First-principles data

* SrPbHfTiO6 (space group Pmmm): r²SCAN+rVV10 (remark: doubtful: it includes the strain energy of another functional's geometry) ΔE_mix vs. P4/mmm Sr2HfTiO6 and P4/mmm Pb2HfTiO6 -0.456 meV per atom